DFT results

DFT (PBEsol) run on ZrNiAl-type GdPdAl(10-10) surface, 12.4 Å film finished: mean nearest-neighbour (NN) spacing = 2.717 Å, z_max − z_min of the slab's atomic positions = 10.94 Å, closest atom–atom distance = 2.605 Å
r2SCAN meta-GGA run on Sc2PAs (space group R-3m), (11-20) surface, 3.8 Å film finished: mean nearest-neighbour (NN) spacing = 2.516 Å, z_max − z_min of the slab's atomic positions = 2.291 Å, closest atom–atom distance = 2.491 Å
HSE06 hybrid DFT run on Cd2HgS2Se(010) surface (space group Imm2), 8.4 Å film finished: mean nearest-neighbour (NN) spacing = 2.511 Å, z_max − z_min of the slab's atomic positions = 6.772 Å, closest atom–atom distance = 2.469 Å
r2SCAN meta-GGA run on Ta3MoGa2C2 (space group P3m1), (11-20) surface, 7.7 Å film finished: mean nearest-neighbour (NN) spacing = 2.244 Å, z_max − z_min of the slab's atomic positions = 6.327 Å, closest atom–atom distance = 1.998 Å